{"compound": "otherwise H-covered Si(001)-2×1 with unrebonded SB steps", "system": "reaction SiHCl3(g) → SiCl3* + H* (dissociative adsorption) at two neighbouring atoms of a step's edge (bare Si and bare Si), 4.73 nm² cell", "method": "r2SCAN+rVV10", "remark": "its electronic state is in doubt", "Si-Si distance at the transition state (a bond that the reaction forms) [Å]": 3.06, "H-Si distance at the transition state (a bond that the reaction forms) [Å]": 2.15, "Si-H distance at the transition state (a bond that the reaction breaks) [Å]": 1.58, "lower bound on the transition state's imaginary frequency [cm-1]": 474}